First-principles data

(10-10)-oriented NiZnSn2 surface (space group P-3m1, no. 164), 7.3 Å film by DFT (LDA) => surface energy per unit area 1.08 J/m2
(110)-oriented indium(III) arsenide surface, 4.3 Å film by DFT (PBEsol) => E_vac − E_CBM 3.60 eV [experiment: electron affinity = 4.9 eV (single crystal, (110) face, photoelectric threshold minus gap)]
Co2NiSi6 (space group Immm), (100) surface, 3.8 Å film by DFT (PBE) => average nearest-neighbor distance 2.298 angstrom, slab thickness d between the centres of the outermost atoms 2.142 angstrom, separation of the closest pair of atoms 2.288 angstrom
TiNb4CN4 (space group C2/m, no. 12), neutral C self-interstitial (C(i)), 30-atom cell, from the pure elements by PET-OMat-S (machine-learned potential) => defect formation enthalpy ΔHf 3.92 eV
potassium iodide, thin film exposing the (001) face, about 10 Å thick by PBE+D3 => E_vac − E_CBM 1.72 eV
stannous oxide (space group Pmn21, no. 31), two-dimensional structure, 3 layers by r2SCAN+D3(BJ) => E_vac − E_CBM 3.17 eV [experiment: SnO (P4/nmm): electron affinity = 3.8 eV (printed film about 4 nm thick, UPS)]
(010)-oriented tantala surface (space group Cmmm, no. 65), 13.1 Å film by DFT (PBE) => E_vac − E_CBM 4.67 eV [experiment: Ta2O5 (phase not stated): electron affinity = 3.2 eV]
Rb2MnHgF6 (space group Fm-3m, no. 225) by PET-OMat-S (machine-learned potential) => shear modulus (VRH average) 18.49 GPa, VRH-averaged elastic modulus E 49.58 GPa, elastic modulus C11 84.02 GPa, elastic modulus C12 35.91 GPa, elastic modulus C44 15.49 GPa, Voigt-Reuss-Hill Poisson ratio ν_VRH 0.341
zinc-blende CdTe (space group F-43m), Cu substituting for Cd, 1 in 16 by DFT (PBEsol) => theoretical largest energy gap near the Fermi level 0.597 eV, theoretical HOMO-LUMO gap 0.000 eV [experiment: undoped CdTe (zinc blende, F-43m): band gap = 1.5 eV]
InScO3 (space group P63/mmc, no. 194) by DFT (PBE) => cell length a 3.466 angstrom, unit-cell edge length c 12.72 angstrom, density 5.214 g cm⁻³, average nearest-neighbor distance 2.106 angstrom, separation of the closest pair of atoms 2.001 angstrom
Ge5Si3 (space group Pmm2), neutral Si interstitial, 32-atom cell by DFT (r2SCAN) => largest displacement magnitude among host-lattice atoms 0.072 angstrom
(110)-oriented delta′-dititanium nitride surface, 5.8 Å film by MACE-MPA-0 (machine-learned potential) => surface energy per unit area 2.51 J/m2